Calculated properties

compound, space group, case, functional, remark, magnetization M [μB/atom]
Co-Ni compound Co3Ni7, "Amm2, No. 38", +2% strain applied along the [100] axis, rMS-RPBEl, -, 1.01
W2VSnS8, Imm2, -1.5% biaxial strain in the (010) plane, r2SCAN+D3(BJ), -, 0.11
Ba2NiF6 (barium nickel fluoride), "P-3m1, No. 164", -, MN15, -, 0.22
Mn-Rh-In compound MnRh2In, "P4/mmm, No. 123", (001) plane strained biaxially by +2%, rMS-RPBEl, -, 1.15
Ba3CoV2O9 (barium cobalt vanadium oxide), "P-3m1, No. 164", -, DFT-PBEsol, -, 0.20
Gd-Sc-Cu compound GdScCu4, "Pmma, No. 51", -, HSE12s, -, 1.25
Y2TiCoSi2 (yttrium titanium cobalt silicide), "P-4m2, No. 115", -, DFT-r2SCAN, doubtful, 0.26
FeNi5Au2N2 (iron nickel gold nitride), "I4/mmm, No. 139", -, DFT-PBEsol, -, 0.37